Simulation summary

monoclinic HfO2, Ti(Hf)–C(O) center, defect charge +4, O site with CN = 3, C1 point symmetry; PBEsol at r2SCAN's lattice; mean distance from C to 2 O neighbours (for the defect's C) 1.318 Å